When V4C3N [R-3m] is calculated with DFT (r2SCAN), the density is 5.98 g/cm³, the energy above competing phases is 122 meV/atom, the cohesive energy is 6.46 eV/atom and the states at Fermi level is 0.50 per eV per atom. We ran r²SCAN+rVV10 on Pb₂S [P4/nmm, no. 129] and found that its density is 8.71 g/cm³, its energy above competing phases is 203 meV/atom, its cohesive energy is 3.34 eV/atom and its states at Fermi level is 0.31 per eV per atom. When Fe₂MoO₆ [Cc, no. 9] is calculated with r²SCAN+U, the density is 4.46 g/cm³ and the energy above competing phases is 88 meV/atom. When Ba₆Ni₃Sc₂IrO₁₈ [R3̄m, no. 166] is calculated with r²SCAN+U, the density is 6.60 g/cm³. When ZnGeAs2 (I-42d) is measured, the density is 5.32 g/cm³ (chalcopyrite). When chalcopyrite zinc germanium arsenide [I4̄2d, no. 122] is calculated with r²SCAN+rVV10, the density is 5.37 g/cm³ and the cohesive energy is 3.18 eV/atom. We ran r²SCAN+rVV10 on Bi₂NiSiS₆ [P1̄, no. 2] and found that its density is 4.79 g/cm³, its energy above competing phases is 101 meV/atom and its cohesive energy is 3.79 eV/atom. We ran DFT (r2SCAN) on Zn6Fe10S21 [P1] and found that its density is 3.53 g/cm³, its energy above competing phases is 56 meV/atom and its cohesive energy is 3.81 eV/atom. When TiCo₅Bi [Pmmn, no. 59] is calculated with DFT (r2SCAN), the density is 8.99 g/cm³, the energy above competing phases is 91 meV/atom, the cohesive energy is 4.40 eV/atom and the states at Fermi level is 0.72 per eV per atom.